{"formula": "model 2 of the a-SiO2/a-InGaZnO4 interface with a nearby oxygen vacancy", "case": "6.6 Å into the amorphous InGaZnO4 from interface 1, at a site bonded to 3 Ga + 1 In", "xc": "HSE06 hybrid DFT", "remark": "one site in one model; a metastable level; the glass itself may hold the carrier; a nearby site is lower; a lower state of another sort isn't counted; a lower structure may be missing; this method missed its lab check; includes rebonding", "vertical CTL (+1 → +2) referenced to the VBM of a-InGaZnO4 [eV]": 0.99, "relaxation energy after the vertical transition from charge +1 to +2 [eV]": 1.56, "1D configuration coordinate offset ΔQ, charge states +2/+1 [amu^½ Å]": 7.6}